formula, symmetry, theory, result
Li6Ge3IrO12, P1, DFT (r2SCAN), mass density 5.18 g/cm3; energy relative to competing phases 58 meV/atom; cohesive energy 4.65 eV/atom
Ta₃Re₃BeSi₂, P6̄2m, DFT (r2SCAN), mass density 15.20 g/cm3; energy relative to competing phases -79 meV/atom; cohesive energy 7.23 eV/atom; DOS at E_F 0.13 per eV per atom
ordered Mg₀.₅Zn₀.₅S, Pna2₁, DFT (PBE), mass density 2.95 g/cm3; energy relative to competing phases 12 meV/atom; cohesive energy 3.30 eV/atom
K₂SiAs₂, Ibam, r2SCAN+rVV10, mass density 2.94 g/cm3; energy relative to competing phases -87 meV/atom; cohesive energy 3.14 eV/atom